DFT results

DFT-r2SCAN run on Ta2V4O9 (P-3c1) finished: B_0 = 181 GPa
DFT-r2SCAN run on Sc10Zr5Ru10Ag9Si (I4) finished: B_0 = 125 GPa
r²SCAN+rVV10 run on NaSiSe2 (P-1) finished: B_0 = 20 GPa
DFT-r2SCAN run on ordered Hf0.25Ti0.75N (I4/mmm) finished: B_0 = 287 GPa
r²SCAN+rVV10 run on Ti12N13 (P-3m1) finished: B_0 = 297 GPa
DFT-r2SCAN run on ZnSiSe (Pmn21) finished: B_0 = 71 GPa
DFT-r2SCAN run on ZrNbGa2Al2 (C2/m) finished: B_0 = 122 GPa
DFT (LDA) run on ordered Zr0.5Ti0.5C (R-3m) finished: B_0 = 260 GPa